Simulation summary

DFT-r2SCAN gives the (110) tetragonal Ru₂CoCuAl₂ surface [P4/mmm, #123] (8.2 Å film) a work function of 4.82 eV.